Simulation summary

rutile-phase TiO2 containing 2 Ga in place of Ti and 1 vacant O site per 8 formula units (monodomain (110) epilayer, 0% biaxial strain, most stable arrangement identified, sp. gr. Cm, ideal rutile crystal axes a ≤ b, constant-strain conditions at 0 K) was studied in LDA (remark: the same calculation in r2SCAN+rVV10 missed its lab check; functionals disagree on whether it's polar; for one orientation of the dopants; r2SCAN+rVV10 missed a lab check of how strain shifts anatase's soft mode; undoped rutile TiO2 comes out much too soft), where its out-of-plane ΔP at 1 MV/cm (softer polarity) equals 7.84 μC/cm² and its capacitive energy density at 1 MV/cm (E ⊥ film plane, softer bias direction) equals 4.03 J/cm³.

Within r²SCAN+rVV10 with PBEsol's Born charges and ε∞, perovskite SrTiO3 with 1 Ba for Sr in 4 formula units ((001) film clamped to the lattice of LaNiO3, space group Cmm2, pseudocubic axes a ≤ b, single domain at 0 K and fixed strain) (remark: this method missed its lab check; for one orientation of the dopants; the cell is polar, so this may be a frozen ferroelectric's response; r2SCAN+rVV10 missed a lab check of how strain shifts anatase's soft mode; omits the quantum motion that keeps real SrTiO3 non-polar) is found to have an out-of-plane ΔP at 1 MV/cm (softer polarity) of 2.97 μC/cm² and a capacitive energy density at 1 MV/cm (E ⊥ film plane, softer bias direction) of 1.46 J/cm³.

Within PBEsol, Be-substituted rocksalt MgO (1 Be_Mg per 16-f.u. cell) ((001) film at -2% biaxial strain, space group Cm, pseudocubic axes a ≤ b, single domain at 0 K and fixed strain) (remark: not checked against measurements; r2SCAN+rVV10 missed a lab check of how strain shifts anatase's soft mode; r2SCAN+rVV10 misses the rise in permittivity seen in real (Be,Mg)O films) is found to have an out-of-plane ΔP at 1 MV/cm (softer polarity) of 1.05 μC/cm² and a capacitive energy density at 1 MV/cm (E ⊥ film plane, softer bias direction) of 0.53 J/cm³.

Within LDA, rutile TiO2 with 1 Al for Ti and 1 interstitial H in 8 formula units (lowest arrangement found, (110) film at 0% biaxial strain, space group P1, the ideal rutile cell's axes a ≤ b, single domain at 0 K and fixed strain) (remark: the same calculation in r2SCAN+rVV10 missed its lab check; the cell is polar, so this may be a frozen ferroelectric's response; r2SCAN+rVV10 missed a lab check of how strain shifts anatase's soft mode; undoped rutile TiO2 comes out much too soft) is found to have an out-of-plane ΔP at 1 MV/cm (softer polarity) of 11.76 μC/cm² and a capacitive energy density at 1 MV/cm (E ⊥ film plane, softer bias direction) of 5.15 J/cm³.